crystal	space group	theory	result
antifluorite ORb₂	Fm3̄m, no. 225	r2SCAN+rVV10	incompressibility 30 GPa
InMgNi₂	P4/mmm, no. 123	r2SCAN	C_abs/V of a small sphere in water (400–700 nm) 21 μm²/μm³; C_abs/V of a small sphere in water (700–1350 nm) 7.5 μm²/μm³